- YRh2Ga3 [P6/mmm]: r2SCAN Ga 4p orbital occupancy per atom 2.2, occupied Ga 4p band center relative to the Fermi level -3.78 eV
- CaMgAuIn [Cmc21]: r2SCAN Au 5d orbital occupancy per atom 9.7, occupied Au 5d band center relative to the Fermi level -5.14 eV, In 5s orbital occupancy per atom 1.6, occupied In 5s band center relative to the Fermi level -5.64 eV, In 5p orbital occupancy per atom 3.2, occupied In 5p band center relative to the Fermi level -2.24 eV
- LaYBiO2 [I4mm]: r2SCAN La 5d orbital occupancy per atom 1.4, occupied La 5d band center relative to the Fermi level -4.20 eV, La 4f orbital occupancy per atom 0.2, occupied La 4f band center relative to the Fermi level -3.59 eV, Y 4d orbital occupancy per atom 1.3, occupied Y 4d band center relative to the Fermi level -4.21 eV
- Gd6IrI10 [P-1]: r2SCAN+rVV10 Gd 5d orbital occupancy per atom 2.0, Gd 4f orbital occupancy per atom 7.1, occupied Gd 4f band center relative to the valence band maximum -6.07 eV, Ir 5d orbital occupancy per atom 7.8, occupied Ir 5d band center relative to the valence band maximum -2.98 eV, I 5p orbital occupancy per atom 5.3
- K3CrF6 [Fm-3m]: r2SCAN+U K 3p orbital occupancy per atom 6.0, occupied K 3p band center relative to the valence band maximum -12.17 eV, Cr 3d orbital occupancy per atom 3.9, occupied Cr 3d band center relative to the valence band maximum -2.02 eV, F 2p orbital occupancy per atom 5.7, occupied F 2p band center relative to the valence band maximum -3.52 eV
- Ti5AgSn3 [P63/mcm]: r2SCAN Sn 5p orbital occupancy per atom 3.2, occupied Sn 5p band center relative to the Fermi level -2.90 eV
- AlTiVO6 [P42nm]: r2SCAN O 2p orbital occupancy per atom 4.9, occupied O 2p band center relative to the valence band maximum -3.11 eV
- Mg3Ni2In [Fd-3m]: r2SCAN Ni 3d orbital occupancy per atom 9.0, occupied Ni 3d band center relative to the Fermi level -1.54 eV, In 5s orbital occupancy per atom 1.5, occupied In 5s band center relative to the Fermi level -6.26 eV, In 5p orbital occupancy per atom 3.0, occupied In 5p band center relative to the Fermi level -3.31 eV
- Rb3Pb2USe6 [C2/m]: r2SCAN+rVV10 Rb 4p orbital occupancy per atom 6.0, occupied Rb 4p band center relative to the valence band maximum -10.69 eV, Pb 6s orbital occupancy per atom 1.9, occupied Pb 6s band center relative to the valence band maximum -6.68 eV, Pb 6p orbital occupancy per atom 1.6, U 6d orbital occupancy per atom 2.6
- ordered Sc3Ga0.25Al0.75 [P4/mmm]: r2SCAN Al 3p orbital occupancy per atom 2.8, occupied Al 3p band center relative to the Fermi level -1.84 eV
- CuMg30AlO32 [P4/mmm]: r2SCAN Cu 3d orbital occupancy per atom 9.9, occupied Cu 3d band center relative to the valence band maximum -0.91 eV, Al 3p orbital occupancy per atom 0.7, occupied Al 3p band center relative to the valence band maximum -7.17 eV, O 2p orbital occupancy per atom 5.5, occupied O 2p band center relative to the valence band maximum -5.38 eV
- Cs2LiSbBr6 [Fm-3m]: r2SCAN+rVV10 Cs 5p orbital occupancy per atom 6.0, occupied Cs 5p band center relative to the valence band maximum -7.24 eV, Sb 5s orbital occupancy per atom 2.0, occupied Sb 5s band center relative to the valence band maximum -7.52 eV, Sb 5p orbital occupancy per atom 2.1, Br 4p orbital occupancy per atom 5.6